First-principles data

Q: What does r²SCAN+rVV10 with HSE06 band edges give for barium oxide (100) covered by zinc selenide (110), fit 2?
A: The valence-band offset (film minus the substrate) is 0.670 eV and the conduction-band offset (film minus the substrate) is -0.215 eV.

Task: estimate the r²SCAN+rVV10 with HSE06 band edges result for Fm-3m Rb2O(110) on Pm-3m SrTiO3(110).
Answer: valence-band offset (film minus the substrate) 2.39 eV and conduction-band offset (film minus the substrate) 1.80 eV